Simulation summary

## YSc2AlN4 (space group P1), P1 order with 58% unlike pairs
DFT (PBEsol) results
calculated E_gap: 0.3 eV